Simulation summary

hexagonal Ta₂N in No. 162, strontium substitutional on tantalum (Sr_{Ta}), substitution level 1/18 by HSE06 hybrid DFT => density of states within about 0.4 eV of the Fermi level 0.248 states/eV per atom
monoclinic Mg₃La₂Co₂ in No. 12 by BEEF-vdW => magnetic moment 0.14 μB/atom
hexagonal TiRhGe(101̄0) surface in No. 194, 11.2 Å thick by r2SCAN meta-GGA => density of states within about 0.2 eV of the Fermi level 0.704 states/eV per atom
tetragonal PdNi₄Cu₄(001) surface in No. 139, 7.1 Å thick by MACE-MPA-0 (machine-learned potential) => surface energy 1.84 J/m2
Pd₂Au₈Ag, (110)-oriented film, slab thickness of about 8 Å, indexed in the ordered cell, Au atoms nearest the surface replaced with Hg by N12 (remark: doubtful) => density of states within about 0.2 eV of the Fermi level 0.307 states/eV per atom
cubic CaCuBi(110) surface in No. 216, 11.6 Å thick by GGA-PBEsol => density of states within about 0.2 eV of the Fermi level 0.106 states/eV per atom
tetragonal Mg₃Sc₄Al(110) surface in No. 123, 9.9 Å thick by vdW-DF2 => density of states within about 0.2 eV of the Fermi level 1.402 states/eV per atom
La12AgAl3 in P4/mmm, Ga substituting for Al (site 2 of 2), 1 in 6 by r2SCAN meta-GGA => substitution energy -0.33 eV
tetragonal NbSn₂(100) surface in No. 140, 10.3 Å thick by DFT-LDA => work function 4.72 eV
orthorhombic Hf₂Zn₃In in No. 69, neutral hafnium-on-indium antisite (Hf_{In}), supercell size: 36 atoms by HSE06 hybrid DFT => density of states within about 0.4 eV of the Fermi level 0.387 states/eV per atom
Ti5Ge3O in P63/mcm, neutral O vacancy, 36-atom cell by GGA-PBEsol => density of states within about 0.4 eV of the Fermi level 0.593 states/eV per atom
cubic Mg₂Ge, phosphorus substitutional on magnesium (P_{Mg}), substitution level 1/16 by PBEsol+SOC (remark: doubtful) => net spin moment of the cell 0.326 μB, largest spin moment on one atom 0.060 μB, largest orbital moment on one atom, in size 0.004 μB
MoSi2-type Cr₂Al, zinc substitutional on aluminum (Zn_{Al}), substitution level 1/9 by r2SCAN meta-GGA => lattice constant a 2.931 Å, lattice constant c 8.621 Å, mean distance from the doped site to its 14 nearest neighbours 2.722 Å, change in volume per atom -0.042 %
hexagonal Ti₂W₃N₅ in No. 187, oxygen substitutional on nitrogen (O_{N}) (site 2 of 3), substitution level 1/20 by r2SCAN meta-GGA => density of states within about 0.4 eV of the Fermi level 0.324 states/eV per atom
Ti3Pd5 in P4/mmm, Sn substituting for Pd (next to 2 Pd and 8 Ti), 1 in 20 by optPBE-vdW => density of states within about 0.4 eV of the Fermi level 0.770 states/eV per atom
cubic Ba₂ScFeO₆ in No. 225, neutral missing scandium atom (V_{Sc}), 40-atom cell, μ_i = μ_i(pure element) by r2SCAN+rVV10 (remark: not the ground state) => formation energy 12.58 eV
trigonal Hg₂ZnTe₃(112̄0) surface in No. 156, 9.0 Å thick by OFR2 (remark: doubtful: it includes the strain energy of another functional's geometry) => surface energy 0.19 J/m2
monoclinic HfTi₄C₅(110) surface in No. 12, 8.8 Å thick by r2SCAN meta-GGA => work function 3.92 eV
monoclinic W₃SiGe₅ in No. 5 by optB88-vdW => formation energy 0.19 eV/atom
Fe5Pt2Pd2Ni in P4mm, (110) surface, 3.7 Å film by EAM (force field) => surface energy 2.12 J/m2
IrCo9 in P-6m2 by GGA-PBEsol => density of states within about 0.4 eV of the Fermi level 1.066 states/eV per atom, spin polarisation near the Fermi level -31.86 %, largest spin moment on one atom 1.661 μB
monoclinic TiSnPtS₆ in No. 8 by rVV10 (remark: without LO-TO splitting) => highest zone-center phonon 376 cm-1
tetragonal double perovskite Ba₂YTaO₆, calcium substitutional on yttrium (Ca_{Y}), substitution level 1/4 by r2SCAN meta-GGA => lattice constant a 5.975 Å, lattice constant c 8.497 Å, mean distance from the doped site to its 6 nearest neighbours 2.287 Å, change in volume per atom 0.529 %
tetragonal Ti₈Ta(110) surface in No. 139, 12.2 Å thick by HSE06 hybrid DFT (remark: doubtful: it includes the strain energy of another functional's geometry) => surface energy 1.83 J/m2
monoclinic Hf₅Ta₂C₇ in No. 12, neutral missing carbon atom (V_{C}) (site 1 of 4), supercell size: 42 atoms by r2SCAN meta-GGA => mean outward shift of the defect site's first shell of neighbours 0.096 Å, largest shift of a host atom 0.097 Å
SnGe2SeTe2 in Cm by PET-OMat-S (machine-learned potential) => shear modulus (Hill average) 17.37 GPa, Young's modulus (Hill average) 43.46 GPa, Poisson's ratio (Hill average) 0.251, longitudinal speed of sound in a polycrystal 3.008 km/s, transverse speed of sound in a polycrystal 1.735 km/s, elastic Debye temperature 187.4 K
CaP2O4H4 in C2/c, neutral O vacancy (2-fold site), 44-atom cell, from the pure elements by vdW-DF-C09 (remark: doubtful: it includes the strain energy of another functional's geometry) => formation energy 3.98 eV
rhombohedral VO in No. 166 by r2SCAN meta-GGA => density of states within about 0.2 eV of the Fermi level 0.669 states/eV per atom, mean Fermi velocity 4.688 10⁵ m/s
alpha-PbO2-type TiO₂(110) surface, 7.0 Å thick by HSE06 hybrid DFT => surface energy 0.86 J/m2 [experiment: TiO2 (rutile, P42/mnm): mean surface energy = 2.2 J/m² (calorimetry)]
rhombohedral Na₂Li₂CaBi₂ in No. 166, silicon substitutional on bismuth (Si_{Bi}), substitution level 1/8 by r2SCAN+SOC => substitution energy 1.94 eV
cubic Zr₂AgS₄ in No. 227, chlorine substitutional on sulfur (Cl_{S}), substitution level 1/32 by PET-OMAD-S (machine-learned potential) => substitution energy 0.23 eV
trigonal GeSiC in No. 164, neutral silicon-on-germanium antisite (Si_{Ge}), supercell size: 24 atoms by r2SCAN meta-GGA => density of states within about 0.4 eV of the Fermi level 0.093 states/eV per atom